{"formula": "BH3* dissociation to BH2* + H* on I/Mo(110) with 6.2 I atoms/nm²", "case": "in-plane cell area 1.12 nm²", "xc": "rev-vdW-DF2", "remark": "this method missed its lab check on clean surfaces' barriers; any barrier to entering the layer is left out", "apparent activation barrier, referenced to the gas-phase reactant [eV]": -1.86}